Calculated properties

r²SCAN predicts that Mo3N2 (space group R-3m) has an atomic volume of 11 Å3/atom.

GGA-PBEsol gives Ga₁₀Sc₈CaBa (space group I4/mmm, no. 139) an atomic volume of 20 Å3/atom.

GGA-PBEsol predicts that Cu₂Sr₃BaO₆ (space group C2, no. 5) (remark: doubtful: it relaxed to a cell whose proportions differ from the given one's by over 8%) has an atomic volume of 15 Å3/atom.

GGA-PBEsol gives Ga₃Hg₂Ba (space group P6/mmm, no. 191) an atomic volume of 23 Å3/atom.

r²SCAN predicts that AgGdMg (space group P6̄2m, no. 189) (remark: not the ground state; doubtful: it relaxed to a cell whose proportions differ from the given one's by over 8%) has an atomic volume of 24 Å3/atom.

HSE gives SrO₃ (space group Aea2, no. 41) an atomic volume of 14 Å3/atom.

r²SCAN predicts that AlRh₂Nb (space group P4/mmm, no. 123) has an atomic volume of 14 Å3/atom.

PET-OMat-S (machine-learned potential) gives CoRuMgSi (space group F4̄3m, no. 216) an atomic volume of 13 Å3/atom.

GGA-PBEsol gives Al2B4As3PSb2 (space group Cm) an atomic volume of 18 Å3/atom.

r2SCAN+rVV10 gives MgNiSi (space group P4/nmm) an atomic volume of 15 Å3/atom.

GGA-PBEsol gives GaHf₂N (space group P6₃/mmc, no. 194) an atomic volume of 15 Å3/atom.

GGA-PBEsol gives GaMn₃ (space group P6₃/mmc, no. 194) (remark: not the ground state) an atomic volume of 11 Å3/atom.

HSE gives Cu2SiSe2S (space group Cmc21) an atomic volume of 20 Å3/atom.

PET-OMat-S (machine-learned potential) gives Cu₄Pt₃Co (space group P1̄, no. 2) an atomic volume of 13 Å3/atom.

r2SCAN+D3(BJ) predicts that HfSi₂C₃ (space group Imm2, no. 44) has an atomic volume of 12 Å3/atom.

r2SCAN+D3(BJ)-ATM predicts that K2PtAs2 (space group Cmcm) has an atomic volume of 27 Å3/atom.

SevenNet-l3i5 (machine-learned potential) gives Ru₃CoEu₂Si₄ (space group C222, no. 21) an atomic volume of 17 Å3/atom.

r²SCAN predicts that CrB-type YGe (space group Cmcm, no. 63) has an atomic volume of 23 Å3/atom.

SevenNet-0 (machine-learned potential) predicts that Fe₂USi₂ (space group I4/mmm, no. 139) has an atomic volume of 14 Å3/atom.

rigid-ion Morse (force field) gives Sn₂GeSiO₈ (space group P2/m, no. 10) an atomic volume of 10 Å3/atom.

PET-MAD-S 1.6 (machine-learned potential) predicts that SnNaF₂Br (space group P2₁/m, no. 11) has an atomic volume of 21 Å3/atom.

PET-OMAD-S (machine-learned potential) predicts that Cu₃ZnS₄ (space group P4̄3m, no. 215) has an atomic volume of 17 Å3/atom.

r²SCAN gives Al₂ScSi₂ (space group P3̄m1, no. 164) an atomic volume of 18 Å3/atom.

GGA-PBEsol gives K2Ba2Hg2BiSb (space group P-4m2) an atomic volume of 35 Å3/atom.